With PET-MAD-S 1.6 (machine-learned potential), we obtain for cubic ZnLaYAl (No. 216) a shear modulus (VRH average) of 29.31 GPa, a polycrystalline Young's modulus (Hill) of 74.56 GPa, a C11 of 81.09 GPa, a C12 of 41.24 GPa, a C44 of 37.95 GPa and a VRH Poisson's ratio of 0.272.